Formula & System & Theory & Remark & Result \\
\hline
2-atom Ni nanocluster on Mo(110) with O occupying threefold hollows in a (2×1) superstructure at 50% of a monolayer & lowest-energy configuration found, surface reaction allowed & r²SCAN+rVV10 & this method missed its lab check; it reacts with the surface, and a lower structure may well be missing & binding energy per atom relative to isolated adatoms (positive = bound) 0.16 eV; E_form per atom (vs. bulk metal) 1.07 eV; average binding energy per atom of the supported cluster, free-atom reference (positive = bound) 3.78 eV \\
a 2-atom Au cluster on Si(111), with one CH3 on each top Si atom & lowest form found, unreacted with the surface & HSE06+D3(BJ)//r²SCAN+rVV10 & the same calculation in r2SCAN+rVV10 missed its lab check; may include a change of the surface itself; an atom lies within the surface; includes the cost of raising sunken adatoms to the surface; the intact adatom is only metastable & binding energy per atom relative to isolated adatoms (positive = bound) 1.03 eV; dissociation energy for loss of one atom as an isolated adatom 2.06 eV \\
Mn_2 cluster supported on a MoTe₂ monolayer & best structure from the search, no reaction with the substrate & r²SCAN+rVV10 & this method missed its lab check; an atom lies within the surface; includes the cost of raising sunken adatoms to the surface; rests on an intact structure that is metastable against reacting with the surface; its magnetic state differs between methods; the flat form isn't level & binding energy per atom relative to isolated adatoms (positive = bound) -0.73 eV; dissociation energy for loss of one atom as an isolated adatom -1.46 eV \\
a 2-atom Sn cluster on TiN(111), with a full layer of F in the places of the next N & lowest form found, unreacted with the surface & RPBE & the same calculation in r2SCAN+rVV10 missed its lab check; rests on an intact structure that is metastable against reacting with the surface; an idealized termination & binding energy per atom relative to isolated adatoms (positive = bound) 1.11 eV; dissociation energy for loss of one atom as an isolated adatom 2.21 eV \\